Simulation summary

crystal & method & remark & result \\
\hline
one molybdenum atom on an unsupported 1T-TiS$_{2}$ monolayer with two sulfur vacancies, one on each side, at the closest possible distance & rev-vdW-DF2 on r2SCAN+rVV10 geometries & not checked against measurements; the empty opening is metastable; a trap on the path costs more to leave; assumes that the spin changes freely & cross-layer diffusion barrier starting at the landing site 1.25 eV \\
one bismuth atom on an unsupported 1T-PtS$_{2}$ monolayer with two sulfur vacancies, one on each side, at the closest possible distance & RPBE on r2SCAN+rVV10 geometries & not checked against measurements; the empty opening is metastable; leaving the opening costs more & cross-layer diffusion barrier starting at the landing site 2.22 eV \\
one Hf atom on free-standing monolayer 1T-SnS2 with one S vacancy in the upper face & HSE06+rVV10 on r2SCAN+rVV10 geometries & not checked against measurements; may not be converged; a trap on the path costs more to leave; from below, a trap on the path costs more to leave; the highest hop lies on one face, not in the crossing & penetration barrier from above, relative to the landing site 0.77 eV; crossing barrier from the lower face to the upper face, with the landed adatom as initial state 1.56 eV \\
single Cr atom on free-standing graphene with a V4 pore formed by removing a C atom together with its three nearest neighbours, 6 rim atoms each capped by one H & RPBE on r2SCAN+rVV10 geometries & not checked against measurements; a lower path may be missing; may not be converged; leaving the opening costs more & cross-layer diffusion barrier starting at the landing site 0.33 eV \\
one Zn atom on an ideal, vacancy-free GaSe ML membrane (freestanding) & rev-vdW-DF2 on r2SCAN+rVV10 geometries & not checked against measurements & cross-layer diffusion barrier starting at the landing site 2.18 eV \\
one Cd atom on free-standing graphene with a divacancy whose 4 rim atoms are replaced by O & HSE06+rVV10 on r2SCAN+rVV10 geometries & not checked against measurements & cross-layer diffusion barrier starting at the landing site 3.09 eV \\
one gallium atom on an unsupported 1T-HfS$_{2}$ monolayer with two sulfur vacancies, one on each side, at the closest possible distance & HSE06+rVV10 on r2SCAN+rVV10 geometries & not checked against measurements; may not be converged; assumes that the spin changes freely & cross-layer diffusion barrier starting at the landing site 0.15 eV \\
Sb single atom on defective free-standing 1H-WSe$_{2}$ monolayer with a seven-atom vacancy (1 W + its 6 Se neighbours) & r2SCAN+rVV10 & not checked against measurements; the empty opening is metastable; the atom falls into the opening, which then holds it; leaving the opening costs more & cross-layer diffusion barrier starting at the landing site 0.00 eV \\